DFT results

Q: What does HSE06 give for a threefold-coordinated N with a dangling bond (bonded to two Ga and one Al) near Si$_3$N$_4$/Al$_{0.25}$Ga$_{0.75}$N interfaces on polar Al$_{0.25}$Ga$_{0.75}$N faces (0.8 Å into the Al0.25Ga0.75N from interface 2, the N face, (000-1), of Al0.25Ga0.75N against Si3N4, total charge +1, reaction: N-H + H on an anion → bare N + H2) (remark: one path at one site in one model; an end point may not be fully relaxed; more than one step, with one saddle converged; a lower spin state wasn't relaxed; not checked against measurements)?
A: The energy of the transition state relative to the neutral dangling bond alone, H2 in the gas and a hole at the valence edge of Al0.25Ga0.75N is -0.21 eV.